{"compound": "KLa2NbO6", "space_group": "P21/c", "system": "(011) facet", "method": "r²SCAN", "γ_surf [J/m^2]": 0.8}
{"compound": "CaFeSi4O10", "space_group": "P4/ncc", "method": "Meep, on r2SCAN+U with the gap of HSE06", "wire grid polarizer contrast ratio at 248 nm [dB]": 0.1, "pass-axis transmittance of the wire grid at 248 nm [%]": 98}
{"compound": "Sc2Ni3B6", "space_group": "Cmmm", "method": "r2SCAN, with independent particles", "k (film, λ = 365 nm)": 2.28, "thin-film refractive index (n) at λ = 365 nm": 2.23}
{"compound": "Cu2HfGa", "space_group": "P63/mmc", "system": "(10-10) facet", "method": "r²SCAN", "γ_surf [J/m^2]": 2.0}
{"compound": "Sc2RhGa", "space_group": "P4/mmm", "system": "(103) surface", "method": "r²SCAN", "work function Φ [eV]": 3.7}
{"compound": "Sr2Cu2ZnO2S2", "space_group": "I4/mmm", "method": "GGA-PBEsol", "density ρ [g/cm3]": 5.61, "decomposition energy (negative if stable) [meV atom⁻¹]": 73}
{"compound": "hexagonal Pd2Ge", "space_group": "P-62m", "method": "r2SCAN, intrinsic part, bands filled at 300 K", "r²SCAN intrinsic SHC for a spin current polarized along its flow direction [ħ/e S/cm]": 109, "intrinsic spin Hall conductivity calculated with r²SCAN [ħ/e S/cm]": 149}
{"compound": "Al2Ge2O7", "space_group": "C2/c", "method": "r²SCAN", "shear modulus of elasticity [GPa]": 67, "Young's modulus (Y) [GPa]": 170.6}
{"compound": "Fe3Pt", "space_group": "P63/mmc", "method": "r²SCAN", "maximum magnetic moment on an individual atom [μ_B]": 3.11, "saturation magnetic polarisation J_s [T]": 2.08, "absolute DOS spin polarization at E_F [%]": 60, "FM stabilisation energy against the most favourable competing order [meV per magnetic atom]": 92, "expt.": "Fe3Pt (Cu3Au (L1_2) type, ordered, Pm-3m): saturation moment per atom = 2.2 μB (extrapolated to 0 K, magnetization); Fe3Pt (Cu3Au type, Pm-3m): ordered moment = 2.7 μB (for Fe, 4.2 K, atomically ordered)"}
{"compound": "Ca3GdTe4", "space_group": "Pmmm", "method": "time-dependent r2SCAN", "main peak position of the TDDFT energy-loss function [eV]": 14.8}
{"compound": "AlSnF5", "space_group": "Immm", "method": "r²SCAN", "ion-clamped dielectric constant (r²SCAN)": 2.50}
{"compound": "Zn3Se2S", "space_group": "Cc", "system": "(33-1) surface", "method": "r²SCAN", "γ_surf [J/m^2]": 0.5}
{"compound": "Mg3TaIr4", "space_group": "Im-3m", "system": "(100) facet", "method": "r²SCAN", "γ_surf [J/m^2]": 2.6}
{"compound": "PtSiSb", "space_group": "Pbca", "method": "Boltzmann equation in r2SCAN", "max-to-min anisotropy ratio of the phonon thermal conductivity at 300 K from r²SCAN BTE calculations": 1.73, "smallest eigenvalue of the κ_L tensor at 300 K (r2SCAN-BTE) [W/(m K)]": 11.51, "mode-averaged phonon linewidth normalized by frequency at 300 K with the r2SCAN meta-GGA [%]": 0.5, "isotropic average of the lattice thermal conductivity tensor at 300 K (Boltzmann transport, r2SCAN meta-GGA) [W/(m K)]": 15.43}
{"compound": "CaBe2Ge2-type GdIr2Si2", "method": "r2SCAN+rVV10", "maximum magnetic moment on an individual atom [μ_B]": 7.09, "saturation magnetic polarisation J_s [T]": 0.00, "absolute DOS spin polarization at E_F [%]": 0.00, "FM stabilisation energy against the most favourable competing order [meV per magnetic atom]": -9}
{"compound": "Ba3Sn2", "space_group": "P43212", "system": "(103) facet", "method": "r2SCAN+rVV10", "γ_surf [J/m^2]": 0.7}
{"compound": "Pd6Au5Ge", "space_group": "Immm", "method": "r²SCAN", "imaginary part of the interband dielectric function averaged over 800–2500 nm": 36.3, "average C_abs/V of a small sphere in water (λ = 700–1350 nm) [μm² per μm³]": 4.5, "average C_abs/V of a small sphere in water (λ = 400–700 nm) [μm² per μm³]": 20.6}
{"compound": "Na2CuGaO4", "space_group": "P2/m", "method": "r2SCAN+U", "theoretical E_g (direct) [eV]": 1.43}
{"compound": "DyTcFe", "space_group": "Imma", "method": "r²SCAN", "shear modulus of elasticity [GPa]": 46, "Young's modulus (Y) [GPa]": 124}
{"compound": "CaY2Te4", "space_group": "P2/m", "system": "temperature: 300, mass of: Ca, mass: 127.6", "method": "Boltzmann equation in the hybrid HSE06, with Ca's mass set to 127.6", "orientationally averaged κ_ph at T = 300 K from the BTE with HSE06 force constants and an artificial mass for one element [W/(m K)]": 2.59, "maximum directional κ_lat at T = 300 K from the phonon BTE with HSE06 force constants and an artificial mass for one element [W/(m K)]": 3.14, "HSE06 Boltzmann-transport lattice thermal conductivity κ_l along the poorest-conducting direction at 300 K after mass substitution on one element [W/(m K)]": 1.72, "ratio of maximum to minimum directional lattice thermal conductivity at 300 K from the Boltzmann transport equation with HSE06 and a modified atomic mass for one element": 1.83, "isotopically pure κ_lat at 300 K (orientational average, phonon BTE, HSE06, mass substitution on one element) [W/(m K)]": 2.63, "mean relative phonon linewidth at 300 K (BTE, HSE06, one element's mass changed) [%]": 1.43}
{"compound": "NbW3Mo2", "space_group": "Imma", "system": "(011) facet", "method": "r²SCAN", "work function Φ [eV]": 3.7}
{"compound": "Ca3BiMn4O12", "space_group": "Pm", "method": "r²SCAN", "density ρ [g/cm3]": 5.76, "decomposition energy (negative if stable) [meV atom⁻¹]": 13, "E_coh per atom [eV/atom]": 5.17, "DOS(E_F) [per eV per atom]": 0.12}
{"compound": "Sc2GeTe4", "space_group": "R-3m", "method": "r2SCANh", "magnetization M [μB/atom]": 0.0}
{"compound": "Th2Rh2Cd", "space_group": "P4/mbm", "system": "(100) facet", "method": "r2SCAN+rVV10", "work function Φ [eV]": 3.8}